With SOGGA11, we obtain for Mo1 P2 [No. 36] ([001], [010] shear strain component = +6.75%) an electronic density of states near the Fermi level (within about 0.2 eV) of 0.181 states/eV per atom, an energy difference ΔE with respect to the unstrained lattice of 30.88 meV/atom and a shear stress of 9.838 GPa. Calculations on ordered Mg0.5Zn0.5Ga3 [No. 123] with PET-OMat-S (machine-learned potential) (remark: without LO-TO splitting) yield a highest phonon wavenumber at q = 0 (without LO–TO splitting) of 195 cm⁻¹.